Simulation summary

1. Zr2SnTiTe8 (C2/m): HSE06+D3(BJ) (remark: doubtful: it includes the strain energy of another functional's geometry) energy of mixing from Zr3TiTe8 and Sn3TiTe8 in the R-3m structure 29.74 meV/atom